According to r2SCAN, harmonic, orthorhombic Ba1 Cs1 P1 (No. 62) (element: Ba) has a 1D u_rms(Ba) at 298 K (r2SCAN) of 0.130 Å.